First-principles data

Task: estimate the DFT-r2SCAN result for wurtzite AlN with B on 4.17% of the cation sites ((0001) film at 0% biaxial strain, one quasi-random Al46B2N48 cell) (remark: the same calculation in HSE06 missed its lab check).
Answer: calculated band gap E$_g$ (counting any defect levels) 4.93 eV

Q: What does r2SCAN+rVV10 give for Si-substituted Pbca HfO$_2$ (antipolar orthorhombic), Si/(all cations) = 6.25% (in-plane lattice fixed to the polar phase's (111) plane at -1% biaxial strain, most stable orientation of this phase, one Hf$_{30}$Si$_2$O$_{64}$ special quasirandom structure) (remark: not checked against measurements)?
A: The calculated band gap E$_g$ (counting any defect levels) is 4.42 eV.